DFT results

Y2Ir4CuP3 in P-4m2, Te_P (4-fold site), substitution level 1/12 by r2SCAN meta-GGA => energy of substitution 1.70 eV
α-quartz GeO2 in P3_121, Cd_Ge, 16.7% Cd doping by HSE06 hybrid DFT => calculated width of the largest electronic gap close to E_F 2.198 eV, calculated energy of the lowest unoccupied state relative to the highest occupied state 1.863 eV, total spin magnetic moment of the cell 2 μB, largest local spin magnetic moment μ_spin 0.504 μB; vs measured: undoped GeO2 (hexagonal, quartz type, P3121): band gap = 6.6 eV